Computed values

Task: estimate the r2SCAN+rVV10//rev-vdW-DF2 result for atomic Cl adsorbed on Al-terminated Al3Ti(110) precovered with 10.7 C per nm² (1.4 nm² cell) (remark: the same calculation in rev-vdW-DF2 missed its lab check on clean surfaces; the surface itself rearranges; the layer rearranges into a lower form than its reference; the layer has a lower arrangement that the search missed; may include a further rebuilding of the surface).
Answer: adsorption energy (negative values indicate binding) -4.97 eV

Q: What does HISS + one-dimensional multiphonon theory with HSE06 coupling give for a P-on-N substitution (P_N) in wurtzite aluminium nitride in No. 186 (total spin moment of 0 μB in the +2 charge state and 1 μB in the +1 charge state, with a metastable structure in the +2 charge state) (remark: a lower electronic state was found; one vibration describes it poorly; such values missed their lab check badly, and real capture can be far faster)?
A: The σ_p (direct multiphonon, 300 K, q = +1) is 5.6e-19 cm².

Q: What does r2SCAN give for an In atom (bonded to 6 O; 3.57 Å from the defect) at interstitial H (charge -1; as H on metal; nearest metals Ga at 1.6 Å, In at 1.9 Å, Ga at 2.9 Å, Ga at 3.3 Å and In at 3.6 Å) in In-Ga-O in the amorphous phase (In:Ga at. ratio 1:2) (remark: such values missed their lab check, which had only other elements; a learned potential made the glass; usually not the lowest form at this charge)?
A: The C_Q(¹¹⁵In) is -180 MHz and the EFG asymmetry parameter η is 0.67.

Task: estimate the HSE06 result for a C-on-O substitution adjacent to a Ge-on-Zr substitution (C_O–Ge_Zr) in baddeleyite (zirconium(IV) oxide) (charge +1, spin 1/2, on the O site with 4 Zr at a mean 2.21 Å, about C1 symmetry, nucleus: O with 3 Zr at 2.01 to 2.16 Å, 3.11 Å from the atom with the most spin) (remark: this charge is never the stable one).
Answer: isotropic ¹⁷O HFCC -3.67 MHz, anisotropic ¹⁷O hyperfine coupling constant b (A∥ = a + 2b) -2.25 MHz, N↑ − N↓ in the atom's Voronoi cell 0.016 electrons and local p-channel spin population (PAW-sphere projection) 0.010 electrons